At the optB88-vdW level, an ultrathin sheet of NiPSe3 (nickel phosphorus triselenide) (R-3, rhombohedral) (thickness 1 layer) (remark: not the ground state) shows a net magnetic moment of 0.3 μB/atom. According to HSE12, the HfMnSb2(10-10) surface (P-3m1, trigonal) (13.7 Å slab) has a net magnetic moment of 1.1 μB/atom. According to optB86b-vdW, the Co2LaAs2(101) surface (I4/mmm, tetragonal) (7.5 Å slab) has a net magnetic moment of 0.0 μB/atom. At the r2SCAN level, the (010) surface of MnAl2 (Fddd) (7.9 Å film) shows a net magnetic moment of 1.0 μB/atom. According to HSE06, the FeBaSi3(100) surface (I4mm, tetragonal) (6.4 Å slab) has a net magnetic moment of 0.5 μB/atom. According to r2SCAN, the Ir2CeGe2(100) surface (P4/nmm, tetragonal) (4.2 Å slab) has a net magnetic moment of 0.1 μB/atom. According to HSE06, the FeTlBr3(010) surface (Pnma, orthorhombic) (5.7 Å slab) has a net magnetic moment of 0.8 μB/atom. According to r2SCAN, Rh3Ir4Fe (C2/m, monoclinic) has a net magnetic moment of 0.5 μB/atom. According to BEEF-vdW, the Gd2CCl(11-20) surface (R-3m, rhombohedral) (7.3 Å slab) has a net magnetic moment of 3.7 μB/atom. According to PBEsol, the SnVO2(11-20) surface (R-3m, rhombohedral) (4.6 Å slab) has a net magnetic moment of 0.4 μB/atom. At the r2SCAN level, Cu3Co4 (R-3m, rhombohedral) shows a net magnetic moment of 1.0 μB/atom. According to r2SCAN, a (100) thin film of Ni2Si (dinickel silicide) (~8 Å thick, outermost Ni replaced by Co) has a net magnetic moment of 0.2 μB/atom. According to HSE06, Al4CoRh3 (P4/mmm, tetragonal) has a net magnetic moment of 0.1 μB/atom. At the PBEsol level, the (10-10) surface of CsVMo2O8 (P-3m1) (9.8 Å film) shows a net magnetic moment of 0.2 μB/atom. According to PBEsol, the CoRh2W(010) surface (Ama2, orthorhombic) (9.2 Å slab) (remark: doubtful) has a net magnetic moment of 0.1 μB/atom. According to PBEsol, a (100) film of FePtNi (about 8 Å thick (on the ordered crystal's own axes)) has a net magnetic moment of 1.3 μB/atom.